formula & space group & theory & Seebeck coefficient S$_{a}$ of the undoped material at 600 K [μV K⁻¹] & Seebeck coefficient S$_{a}$ of the undoped material at 900 K [μV K⁻¹] & Seebeck tensor component S$_{cc}$ at 600 K without doping [μV K⁻¹] & Seebeck tensor component S$_{cc}$ at 900 K without doping [μV K⁻¹] \\
\hline
MgCdSn2As4 & I-4 & HSE06 + spin-orbit coupling & -504 & -326 & -487 & -312 \\